{"compound": "W3MoS8", "space_group": "Imm2", "method": "LDA", "remark": "doubtful", "electron effective mass m* [m_e]": 0.51}